Computed values

r2SCAN meta-GGA run on LiSb3O4F2 (space group Amm2) finished: wavenumber of the lowest-lying optical phonon at the Brillouin zone centre (negative if imaginary) = -109.8 cm⁻¹, mean electronic dielectric constant ε_∞ = 3.863, n_∞ (orientational average) = 1.966
PET-OMat-S (machine-learned potential) run on L12 TiPt3, at a pressure of 4 GPa finished: wavenumber of the lowest-lying optical phonon at the Brillouin zone centre (negative if imaginary) = 106.2 cm⁻¹
DFT (PBEsol) run on InGa2Al3As4Sb2 (space group Cm), uniaxial strain ε = -1.5% along [100] finished: wavenumber of the lowest-lying optical phonon at the Brillouin zone centre (negative if imaginary) = 37.80 cm⁻¹
DFT (PBEsol) run on ZrGe2C3 (space group Imm2) finished: wavenumber of the lowest-lying optical phonon at the Brillouin zone centre (negative if imaginary) = 125.6 cm⁻¹
r2SCAN meta-GGA run on C15 NbCr2, (001) plane strained biaxially by +1% finished: wavenumber of the lowest-lying optical phonon at the Brillouin zone centre (negative if imaginary) = 192.5 cm⁻¹
DFT (PBEsol) run on Ba3Lu2O7 (space group I4/mmm), -1% biaxial strain in the (110) plane finished: wavenumber of the lowest-lying optical phonon at the Brillouin zone centre (negative if imaginary) = 48.69 cm⁻¹
PET-MAD-S 1.6+D3(BJ) (machine-learned potential) run on BaSrGe (space group F-43m) finished: wavenumber of the lowest-lying optical phonon at the Brillouin zone centre (negative if imaginary) = 102.9 cm⁻¹
MACE-MPA-0 (machine-learned potential) run on Sc2Zr2Au (space group I4/mmm) finished: wavenumber of the lowest-lying optical phonon at the Brillouin zone centre (negative if imaginary) = 64.94 cm⁻¹
HSE12s run on C15 NbCo2 (space group Fd-3m), +3% uniaxial strain along [111] finished: wavenumber of the lowest-lying optical phonon at the Brillouin zone centre (negative if imaginary) = 66.36 cm⁻¹
DFT (PBEsol) run on ZrNbSb (space group I4/mmm), (100) plane strained biaxially by +1% finished: wavenumber of the lowest-lying optical phonon at the Brillouin zone centre (negative if imaginary) = 85.50 cm⁻¹
DFT (PBEsol) run on Ti6Nb2VZn3 (space group Cmmm), +2.4% biaxial strain in the (001) plane finished: wavenumber of the lowest-lying optical phonon at the Brillouin zone centre (negative if imaginary) = 57.89 cm⁻¹
HSE06 hybrid DFT run on Ti3Ru (space group Immm), at the lattice parameters of Zr3Ru finished: wavenumber of the lowest-lying optical phonon at the Brillouin zone centre (negative if imaginary) = 14.30 cm⁻¹
DFT (PBEsol) run on cubic Hf3N4 (space group I-43d) finished: wavenumber of the lowest-lying optical phonon at the Brillouin zone centre (negative if imaginary) = 100.4 cm⁻¹, birefringence (n_e − n_o) = 0.000
DFT-LDA run on CuGa3As2Te2 (space group P-4m2) finished: wavenumber of the lowest-lying optical phonon at the Brillouin zone centre (negative if imaginary) = 46.52 cm⁻¹
PET-OMAD-S (machine-learned potential) run on infinite-layer SrCuO2 (space group P4/mmm), +0.75% uniaxial strain along [100] finished: wavenumber of the lowest-lying optical phonon at the Brillouin zone centre (negative if imaginary) = 142.5 cm⁻¹
PET-OMAD-S (machine-learned potential) run on NaKS (space group P4/nmm) finished: wavenumber of the lowest-lying optical phonon at the Brillouin zone centre (negative if imaginary) = -80.45 cm⁻¹